First-principles data

Compound & Symmetry & System & Functional & Remark & Result \\
\hline
Ni-Ga-Al compound Ni₃Ga₂Al & P4/mmm & - & r2SCAN & - & ρab (phonon-limited, 300 K) 8.625 micro-ohm cm; c-axis resistivity due to electron-phonon scattering at 300 K 9.950 micro-ohm cm; electron-phonon mass enhancement parameter λ 0.388; electron mean free path λ (300 K) 11.14 nm \\
copper tin oxide CuSnO₂ & P6₃/mmc & - & PBEsol & - & Debye temperature (elastic) 348.6 K \\
Ti-Co-Ag-Cu compound TiCoAgCu & P4mm & - & PET-OMat-S (machine-learned potential) & - & C44 62.80 GPa; νH 0.369 \\
platinum aluminum germanide Pt₂AlGe & Pmc2₁ & - & r2SCAN & - & electronic density of states near the Fermi level (within about 0.4 eV) 0.221 states/eV per atom; G_VRH 62.95 GPa; modulus of elasticity (Hill average) 167.4 GPa; highest Γ-point phonon frequency of the simulation cell 351.3 1/cm; νH 0.330; polycrystalline longitudinal elastic wave velocity vl 4.410 km s⁻¹ \\
potassium zinc selenide K₂ZnSe₂ & Immm & - & PBEsol & - & cell volume per atom 27.6 Å^3/atom \\
zirconium titanium vanadium oxide Zr₂Ti₃VO₂ & Imm2 & -1.2% strain applied along the [010] axis & PBEsol & - & cell volume per atom 13.9 Å^3/atom \\
zinc tantalum oxide ZnTa₂O₆ & C2 & - & MACE-MPA-0 (machine-learned potential) & - & G_VRH 50.42 GPa; modulus of elasticity (Hill average) 128.1 GPa; highest Γ-point phonon frequency of the simulation cell 858.0 1/cm; νH 0.270; polycrystalline longitudinal elastic wave velocity vl 4.622 km s⁻¹; polycrystalline shear wave velocity 2.595 km s⁻¹ \\
sodium manganese tin chloride Na₂MnSnCl₆ & R3 & - & HSE06 & without LO-TO splitting & highest phonon wavenumber at q = 0 (without LO–TO splitting) 246 1/cm \\
cesium gold aluminum hydride Cs₂AuAlH₆ & Cm & - & PBEsol & - & cell volume per atom 19.5 Å^3/atom \\
ordered ZrS₁.₅Se₀.₅ & P3m1 & - & GFN1-xTB (tight binding) & doubtful: it relaxed to a cell whose proportions differ from the given one's by over 8% & cell volume per atom 21.8 Å^3/atom \\
ordered PbSnTeS₀.₅Se₀.₅ & Cm & - & PBEsol & doubtful: the gap is so narrow that the bands may be crossed or inverted & computed energy band gap 0.13 eV \\
Mg-Ir-Au compound Mg₆Ir₂Au & P3̄m1 & - & PET-OMAD-S (machine-learned potential) & - & bulk modulus K 81 GPa \\
lead mercury zinc telluride PbHg₂ZnTe₄ & P3m1 & - & PBEsol & - & cell volume per atom 35.1 Å^3/atom \\
Li-Ti-Ir compound LiTi₂Ir₃ & P4/mmm & - & vdW-DF3-opt2 & - & formation enthalpy -0.76 eV atom⁻¹ \\
Ni-Sn-In compound Ni₂SnIn & P4/mmm & - & HSE12s & - & C13 108.4 GPa; C33 187.4 GPa; C44 45.71 GPa; νH 0.356; polycrystalline longitudinal elastic wave velocity vl 4.428 km s⁻¹; polycrystalline shear wave velocity 2.094 km s⁻¹ \\
magnesium bismuth telluride MgBi₂Te₄ & R3̄m & - & mBJ & - & computed energy band gap 1.07 eV \\